{"compound": "monoclinic HfO2", "space_group": "P21/c", "system": "hydrogen interstitial paired with a tin-for-hafnium substitution (H_{i}–Sn_{Hf})", "method": "hybrid DFT (HSE06)", "binding energy (positive if they attract) (Sn_Hf(0) + H_i(+1) → Sn_Hf–H_i(+1)) [eV]": 0.06, "binding energy (positive if they attract) (Sn_Hf(0) + H_i(-1) → Sn_Hf–H_i(-1)) [eV]": 0.11, "binding energy (positive if they attract) (Sn_Hf(-2) + H_i(-1) → Sn_Hf–H_i(-3)) [eV]": -0.13}
{"compound": "diamond cubic Si", "system": "carbon at a substitutional site paired with carbon at a substitutional site (C_{Si}–C_{Si})", "method": "hybrid DFT (HSE06)", "binding energy (positive if they attract) (C_Si(0) + C_Si(0) → C_Si–C_Si(0)) [eV]": -1.51, "binding energy (positive if they attract) (C_Si(0) + C_Si(0) + e⁻ → C_Si–C_Si(-1)) [eV]": -0.91, "binding energy (positive if they attract) (C_Si(0) + C_Si(0) + 2 e⁻ → C_Si–C_Si(-2)) [eV]": -0.71}
{"compound": "baddeleyite (O2Zr)", "system": "hafnium-for-zirconium substitution paired with a calcium-for-zirconium substitution (Hf_{Zr}–Ca_{Zr})", "method": "PBE0", "remark": "the host may rearrange around Ca_Zr–Hf_Zr(0); the host may rearrange around Ca_Zr(0)", "binding energy (positive if they attract) (Ca_Zr(0) + Hf_Zr(0) → Ca_Zr–Hf_Zr(0)) [eV]": 0.00}
{"compound": "HfO4Zr", "space_group": "Pc", "system": "yttrium-for-zirconium substitution paired with a gallium-for-hafnium substitution (Y_{Zr}–Ga_{Hf}), an ordered alloy", "method": "DFT (r2SCAN)", "binding energy (positive if they attract) (Ga_Hf(0) + Y_Zr(0) → Ga_Hf–Y_Zr(0)) [eV]": 0.74, "binding energy (positive if they attract) (Ga_Hf(-1) + Y_Zr(-1) → Ga_Hf–Y_Zr(-2)) [eV]": -0.07}
{"compound": "wurtzite GaN", "space_group": "P63mc", "system": "lithium-for-gallium substitution paired with a carbon-for-gallium substitution (Li_{Ga}–C_{Ga})", "method": "hybrid DFT (HSE06)", "remark": "the host may rearrange around C_Ga–Li_Ga(+2)", "binding energy (positive if they attract) (C_Ga(+2) + Li_Ga(0) → C_Ga–Li_Ga(+2)) [eV]": 1.59}
{"compound": "quartz (O2Si)", "space_group": "P3221", "system": "missing oxygen atom paired with a carbon-for-oxygen substitution (v_{O}–C_{O})", "method": "PBE0", "remark": "C_O–v_O(+1) has rearranged away from the named sites", "binding energy (positive if they attract) (C_O(+1) + v_O(0) → C_O–v_O(+1)) [eV]": 3.04}
{"compound": "InGaZnO4", "space_group": "P2/m", "system": "Li on Zn's site next to Mg on Zn's site, an ordered alloy", "method": "hybrid DFT (HSE06)", "binding energy (positive if they attract) (Fermi level at the valence band's top) [eV]": 0.11, "binding energy (positive if they attract) (Fermi level at mid-gap) [eV]": 0.03, "binding energy (positive if they attract) (Fermi level at the conduction band's bottom) [eV]": 0.03, "binding energy (positive if they attract) (between neutral defects) [eV]": 0.02}
{"compound": "3C-GaP", "system": "oxygen-for-phosphorus substitution paired with an oxygen-for-phosphorus substitution (O_{P}–O_{P})", "method": "hybrid DFT (HSE06)", "remark": "the host may rearrange around O_P–O_P(0)", "binding energy (positive if they attract) (Fermi level at mid-gap) [eV]": 0.99, "binding energy (positive if they attract) (between neutral defects) [eV]": 1.52}